Q: What does DFT-r2SCAN give for a Cr-for-Zr substitution (CrZr) in orthorhombic PZO?
A: The Cr–O nearest-neighbour bond length for charge +2 is 1.67 Å, the distance of the Cr atom from the lattice site, charge +2 is 0.24 Å, the Cr–O nearest-neighbour bond length for charge +1 is 1.65 Å, the distance of the Cr atom from the lattice site, charge +1 is 0.20 Å, the Cr–O nearest-neighbour bond length for charge -1 is 2.01 Å and the distance of the Cr atom from the lattice site, charge -1 is 0.05 Å.